r²SCAN gives the Zr-Ga compound Zr₃Ga₅ (Cmcm, orthorhombic) (r2SCAN-relaxed structure, b < a < c) an areal ballistic conductance for transport normal to the (001) plane of 0.350 ×10¹⁵ S/m², an areal ballistic conductance for transport normal to the (100) plane of 0.313 ×10¹⁵ S/m², an areal ballistic conductance for transport normal to the (010) plane of 0.311 ×10¹⁵ S/m², an areal ballistic conductance for transport normal to the (110) plane of 0.312 ×10¹⁵ S/m², an areal ballistic conductance for transport normal to the (101) plane of 0.334 ×10¹⁵ S/m² and an areal ballistic conductance for transport normal to the (011) plane of 0.333 ×10¹⁵ S/m².
LAK gives tetragonal zirconium trialuminide (D0₂₃ structure) (remark: not checked against measurements) an areal ballistic conductance for transport normal to the (001) plane of 0.296 ×10¹⁵ S/m², an areal ballistic conductance for transport normal to the (100) plane of 0.431 ×10¹⁵ S/m², an areal ballistic conductance for transport normal to the (110) plane of 0.429 ×10¹⁵ S/m², an areal ballistic conductance for transport normal to the (101) plane of 0.429 ×10¹⁵ S/m², an areal ballistic conductance for transport normal to the (111) plane of 0.426 ×10¹⁵ S/m² and a ⟨G/A⟩ in the ballistic limit, averaged over all plane normals of 0.391 ×10¹⁵ S/m².
HSE06 gives lutetium cobalt germanide (LuCoGe₂) (Cmcm, orthorhombic) (geometry optimized at the r²SCAN level, axis convention a < c < b) an areal ballistic conductance for transport normal to the (001) plane of 0.728 ×10¹⁵ S/m², an areal ballistic conductance for transport normal to the (100) plane of 0.603 ×10¹⁵ S/m², an areal ballistic conductance for transport normal to the (010) plane of 0.289 ×10¹⁵ S/m², an areal ballistic conductance for transport normal to the (110) plane of 0.593 ×10¹⁵ S/m², an areal ballistic conductance for transport normal to the (101) plane of 0.670 ×10¹⁵ S/m² and an areal ballistic conductance for transport normal to the (011) plane of 0.711 ×10¹⁵ S/m².
LAK gives PtPb4 (P4/nbm) (r2SCAN structure) an areal ballistic conductance for transport normal to the (001) plane of 0.431 ×10¹⁵ S/m², an areal ballistic conductance for transport normal to the (100) plane of 0.431 ×10¹⁵ S/m², an areal ballistic conductance for transport normal to the (110) plane of 0.439 ×10¹⁵ S/m², an areal ballistic conductance for transport normal to the (101) plane of 0.454 ×10¹⁵ S/m² and an areal ballistic conductance for transport normal to the (111) plane of 0.454 ×10¹⁵ S/m².
PBEsol predicts that Li2PdIn (F-43m) (r2SCAN structure) has an areal ballistic conductance for transport normal to the (001) plane of 0.849 ×10¹⁵ S/m², an areal ballistic conductance for transport normal to the (110) plane of 0.809 ×10¹⁵ S/m² and an areal ballistic conductance for transport normal to the (111) plane of 0.831 ×10¹⁵ S/m².
LAK gives the Sc-Cu compound ScCu₂ (I4/mmm, tetragonal) (cell and coordinates from the r²SCAN meta-GGA) an areal ballistic conductance for transport normal to the (001) plane of 0.451 ×10¹⁵ S/m², an areal ballistic conductance for transport normal to the (100) plane of 0.518 ×10¹⁵ S/m², an areal ballistic conductance for transport normal to the (110) plane of 0.561 ×10¹⁵ S/m², an areal ballistic conductance for transport normal to the (101) plane of 0.523 ×10¹⁵ S/m² and an areal ballistic conductance for transport normal to the (111) plane of 0.554 ×10¹⁵ S/m².
r2SCAN + spin-orbit coupling predicts that TiB (titanium monoboride) (Pnma, orthorhombic) (remark: not checked against measurements) has an areal ballistic conductance for transport normal to the (111) plane of 0.851 ×10¹⁵ S/m² and a ⟨G/A⟩ in the ballistic limit, averaged over all plane normals of 0.714 ×10¹⁵ S/m².
r2SCAN + spin-orbit coupling predicts that LaAlGe (I41md) (r2SCAN structure) has an areal ballistic conductance for transport normal to the (001) plane of 0.0511 ×10¹⁵ S/m², an areal ballistic conductance for transport normal to the (100) plane of 0.0648 ×10¹⁵ S/m², an areal ballistic conductance for transport normal to the (110) plane of 0.0692 ×10¹⁵ S/m², an areal ballistic conductance for transport normal to the (101) plane of 0.0647 ×10¹⁵ S/m² and an areal ballistic conductance for transport normal to the (111) plane of 0.0691 ×10¹⁵ S/m².
LAK gives barium rhodium germanide (Ba₃Rh₄Ge₁₆) (I4/mmm, tetragonal) (cell and coordinates from the r²SCAN meta-GGA) an areal ballistic conductance for transport normal to the (001) plane of 0.256 ×10¹⁵ S/m², an areal ballistic conductance for transport normal to the (100) plane of 0.383 ×10¹⁵ S/m², an areal ballistic conductance for transport normal to the (110) plane of 0.379 ×10¹⁵ S/m², an areal ballistic conductance for transport normal to the (101) plane of 0.376 ×10¹⁵ S/m² and an areal ballistic conductance for transport normal to the (111) plane of 0.376 ×10¹⁵ S/m².
r2SCAN + spin-orbit coupling gives the Sc-Pd-Sn compound ScPdSn (P-62c, hexagonal) (cell and coordinates from the r²SCAN meta-GGA) an areal ballistic conductance for transport normal to the (0001) plane of 0.260 ×10¹⁵ S/m², an areal ballistic conductance for transport normal to the (10-10) plane of 0.116 ×10¹⁵ S/m², an areal ballistic conductance for transport normal to the (11-20) plane of 0.116 ×10¹⁵ S/m² and an areal ballistic conductance for transport normal to the (10-11) plane of 0.199 ×10¹⁵ S/m².
PBEsol predicts that the Pd-Be compound PdBe₅ (F-43m, cubic) (cell and coordinates from the r²SCAN meta-GGA) has an areal ballistic conductance for transport normal to the (001) plane of 0.295 ×10¹⁵ S/m², an areal ballistic conductance for transport normal to the (110) plane of 0.285 ×10¹⁵ S/m² and an areal ballistic conductance for transport normal to the (111) plane of 0.284 ×10¹⁵ S/m².
PBEsol predicts that LaI₂ (lanthanum diiodide) (I4/mmm, tetragonal) (cell and coordinates from the r²SCAN meta-GGA) (remark: without dispersion, so weakly bound layers or chains may lie too far apart) has an areal ballistic conductance for transport normal to the (001) plane of 0.0373 ×10¹⁵ S/m², an areal ballistic conductance for transport normal to the (100) plane of 0.218 ×10¹⁵ S/m², an areal ballistic conductance for transport normal to the (110) plane of 0.241 ×10¹⁵ S/m², an areal ballistic conductance for transport normal to the (101) plane of 0.211 ×10¹⁵ S/m² and an areal ballistic conductance for transport normal to the (111) plane of 0.237 ×10¹⁵ S/m².